Computed values

a free-standing (010) film of 5 cation layers cut from non-polar orthorhombic (Pbcn) ZrO2 (indexed on a 5.0 × 5.6 × 5.2 Å cell, bare) was studied in HSE06 on r²SCAN+rVV10 geometries (remark: not checked against measurements; the Pbcn crystal isn't quite a minimum; it may have no barrier to the lower form; only metastable; the k-mesh can miss a band edge), where its ionisation energy on the higher-vacuum-level side equals 5.25 eV, its depth of the valence band maximum below the lower of the two surface vacuum levels equals 5.22 eV, its higher-vacuum-level-side electron affinity equals 1.27 eV, its E_vac − E_CBM on the side where the vacuum level is lower equals 1.23 eV and its calculated VBM–CBM gap (counting any surface states) equals 3.98 eV. Within HSE06 on r²SCAN+rVV10 geometries, an unsupported 2-cation-layer HfO2 (110) slab cleaved from the centrosymmetric orthorhombic Pbcn phase (pristine surface, indexed using lattice parameters 4.9, 5.7 and 5.2 Å) (remark: not checked against measurements; the k-mesh can miss a band edge) is found to have a mean ionization potential (IP) of the top and bottom surfaces of 7.77 eV, an electron affinity χ (two-surface average) of 1.73 eV and a calculated VBM–CBM gap (counting any surface states) of 6.04 eV. a free-standing (001) slab of tetragonal (P42/nmc) Hf0.5Zr0.5O2 with 6 cation layers (indexed on a 3.6 × 3.6 × 5.2 Å cell, Hf and Zr in alternate planes, at +3% biaxial strain, bare, held to its symmetry) was studied in HSE06 on r²SCAN+rVV10 geometries (remark: not checked against measurements; keeps its phase only while its symmetry is held; the k-mesh can miss a band edge), where its mean ionization potential (IP) of the top and bottom surfaces equals 7.91 eV, its electron affinity χ (two-surface average) equals 2.99 eV and its calculated VBM–CBM gap (counting any surface states) equals 4.93 eV.